With SevenNet-l3i5 (machine-learned potential), we obtain for the (112̄0) surface of BiSb [R3m] (film thickness 8.9 Å) a surface energy of 0.3 J/m2.
Calculations on a two-dimensional crystal of HfVS₄ [C2/m] (1L) with HSE06 yield a net magnetic moment of 0.2 μB/atom.
Calculations on the (100) surface of ZrO₂ [P4₂/nmc] (film thickness 9.1 Å) with SevenNet-0 (machine-learned potential) yield a surface energy of 1.2 J/m2. When ZrO2 (tetragonal, P42/nmc) is measured, the mean surface energy is 0.9 J/m² (nanostructure, surface enthalpy, nanocrystalline samples, area from XRD crystallite size, oxide melt solution calorimetry).
With PBE, we obtain for Cs₂Ca₂BrCl₅ [I4/mmm] a formation energy of -2.3 eV/atom.
Calculations on the (100) surface of In₂GaN₃ [Cmc2₁] (film thickness 15.6 Å) with PBE0@PBE yield an electron affinity of 4.4 eV.
With PW91, we obtain for the (111) surface of C [Fd-3m] (8.2 Å film, hydrogen-capped) an electron affinity of 0.9 eV.
With PBE, we obtain for Ti₄Nb₂C₃N₃ [Pm] a volume of 10 Å³/atom.
With LDA, we obtain for FeTi₂S₄ [C2/m] a formation energy of -1.4 eV/atom.